bare (110)-oriented molybdenum surface, surface Mo atom (bonded to 10 Mo, and to 2 C and Ru of the adsorbate; 0.1 Å below the adsorbate-free surface's top heavy atom) beside intact adsorbed tricarbonyl(1,3-cyclohexadiene)ruthenium, areal coverage of 0.89 per square nanometer by r²SCAN ΔSCF on r²SCAN+rVV10 geometries (remark: its lab check passed, but had no case like this) -> Mo 3d5/2 BE (vs. E_F, one-point calibration to experiment) 227.46 eV, Mo 3d5/2 chemical shift referenced to the substrate's own Mo 3d5/2 line -0.44 eV, initial-state contribution to the substrate-referenced molybdenum 3d5/2 binding-energy shift -0.40 eV, ΔBE_final(Mo 3d5/2) vs. substrate peak -0.04 eV